First-principles data

formula  system  method  remark  size of the largest atomic moment that opposes the main one (in its PAW sphere) [μB]  size of the largest atomic moment (in its PAW sphere) [μB]
free-standing graphene with a six-atom hole (one ring)  in a periodic sheet of 66 atoms  HSE06-D3(BJ) on r2SCAN+rVV10 geometries  -  0.58  0.58
one Kr atom on free-standing pristine graphene  at the transition state for passing through  HSE06-D3(BJ) on r2SCAN+rVV10 geometries  bonds of the sheet break open  0.22  0.53